O6 Y3 Zr1 (R-3) by G0W0@r²SCAN (with r²SCAN's spin-orbit coupling added) -> computed minimum direct band gap (G0W0+SOC) 1.44 eV, computed offset of the smallest direct gap above the band gap in G0W0 with SOC 0.53 eV
KBaAsO4 (Pnma) by G0W0@r²SCAN (with r²SCAN's spin-orbit coupling added) -> computed minimum direct band gap (G0W0+SOC) 7.23 eV, computed offset of the smallest direct gap above the band gap in G0W0 with SOC 0.00 eV
Ge1 Se3 Si1 (C2/m) by G0W0@r²SCAN (with r²SCAN's spin-orbit coupling added) -> computed minimum direct band gap (G0W0+SOC) 1.73 eV, computed offset of the smallest direct gap above the band gap in G0W0 with SOC 0.04 eV
Al1 Si1 Te1 (R-3m) by G0W0@r²SCAN (with r²SCAN's spin-orbit coupling added) -> computed minimum direct band gap (G0W0+SOC) 2.18 eV, computed offset of the smallest direct gap above the band gap in G0W0 with SOC 0.39 eV
SrAl4O7 (C2/c) by G0W0@r²SCAN (with r²SCAN's spin-orbit coupling added) -> computed minimum direct band gap (G0W0+SOC) 6.96 eV, computed offset of the smallest direct gap above the band gap in G0W0 with SOC 0.00 eV
BST 50/50 (I4mm) by G0W0@r²SCAN (with r²SCAN's spin-orbit coupling added) -> computed minimum direct band gap (G0W0+SOC) 3.56 eV, computed offset of the smallest direct gap above the band gap in G0W0 with SOC 0.00 eV
zinc-blende gallium monophosphide by G0W0@r²SCAN (with r²SCAN's spin-orbit coupling added) -> computed minimum direct band gap (G0W0+SOC) 2.86 eV, computed offset of the smallest direct gap above the band gap in G0W0 with SOC 0.47 eV
O5 Si1 W1 (Cc) by G0W0@r²SCAN (with r²SCAN's spin-orbit coupling added) -> computed minimum direct band gap (G0W0+SOC) 5.29 eV, computed offset of the smallest direct gap above the band gap in G0W0 with SOC 0.06 eV
K2AgP (Cmcm) by G0W0@r²SCAN (with r²SCAN's spin-orbit coupling added) -> computed minimum direct band gap (G0W0+SOC) 2.23 eV, computed offset of the smallest direct gap above the band gap in G0W0 with SOC 0.12 eV
S1 Se1 Tl2 (Fmmm) by G0W0@r²SCAN (with r²SCAN's spin-orbit coupling added) -> computed minimum direct band gap (G0W0+SOC) 1.37 eV, computed offset of the smallest direct gap above the band gap in G0W0 with SOC 0.45 eV
Ga2 Ge1 N4 Zn1 (I-42m) by G0W0@r²SCAN (with r²SCAN's spin-orbit coupling added) -> computed minimum direct band gap (G0W0+SOC) 3.23 eV, computed offset of the smallest direct gap above the band gap in G0W0 with SOC 0.00 eV
Al2 Cd1 Ge1 N4 (Pmn2_1) by G0W0@r²SCAN (with r²SCAN's spin-orbit coupling added) -> computed minimum direct band gap (G0W0+SOC) 3.83 eV, computed offset of the smallest direct gap above the band gap in G0W0 with SOC 0.13 eV
Cs2NaGaP2 (Ibam) by G0W0@r²SCAN (with r²SCAN's spin-orbit coupling added) -> computed minimum direct band gap (G0W0+SOC) 2.48 eV, computed offset of the smallest direct gap above the band gap in G0W0 with SOC 0.02 eV
AuO (C2/m) by G0W0@r²SCAN (with r²SCAN's spin-orbit coupling added) -> computed minimum direct band gap (G0W0+SOC) 1.20 eV, computed offset of the smallest direct gap above the band gap in G0W0 with SOC 0.46 eV
LiNbO2 (P63/mmc) by G0W0@r²SCAN (with r²SCAN's spin-orbit coupling added) -> computed minimum direct band gap (G0W0+SOC) 2.39 eV, computed offset of the smallest direct gap above the band gap in G0W0 with SOC 0.00 eV
Ca1 O6 Sn1 Ti2 (Amm2) by G0W0@r²SCAN (with r²SCAN's spin-orbit coupling added) -> computed minimum direct band gap (G0W0+SOC) 3.59 eV, computed offset of the smallest direct gap above the band gap in G0W0 with SOC 0.00 eV